Compound & Space group & Functional & Result \\
\hline
Ba$_{3}$CuZnSb$_{3}$ & R3 & r²SCAN & calculated Kane energy of the transition across the least direct gap 0.21 eV \\
WSi$_{2}$P$_{4}$ & R3m & r2SCAN+rVV10 & calculated Kane energy of the transition across the least direct gap 2.03 eV \\
Li3YBi2Se2S4 & C2/m & r2SCAN+D4 & calculated Kane energy of the transition across the least direct gap 1.97 eV; calculated height of the onset of absorption above the band gap 0.33 eV \\
CdZnGe2As4 & I-4 & r²SCAN & calculated Kane energy of the transition across the least direct gap 4.63 eV; calculated height of the onset of absorption above the band gap 0.24 eV \\
GeS2 & Pmc21 & r2SCAN+rVV10 & calculated Kane energy of the transition across the least direct gap 0.00 eV \\
Na$_{2}$MgSi & P6$_{3}$/mmc & r²SCAN & calculated Kane energy of the transition across the least direct gap 4.26 eV; calculated height of the onset of absorption above the band gap 0.51 eV \\
SbO$_{2}$ & Pnna & r2SCAN+rVV10 & calculated Kane energy of the transition across the least direct gap 0.12 eV \\
TeSe$_{5}$ & P2 & r²SCAN & calculated Kane energy of the transition across the least direct gap 1.85 eV; calculated height of the onset of absorption above the band gap 0.19 eV \\